Task: estimate the r²SCAN+SOC result for MgGaTlSe2Te2 [C2, monoclinic].
Answer: average volume per atom 31.0 Å³/atom